Formula  Space group  Theory  Result
Sr2Ag5Zn2  P4/mmm, No. 123  r²SCAN  real dielectric function ε_1(633 nm) -17; imaginary part of the dielectric function at 633 nm 11
Ca2MnWN4  Pmn21  r²SCAN  average spin moment per Mn atom including induced moments 4.9 μ_B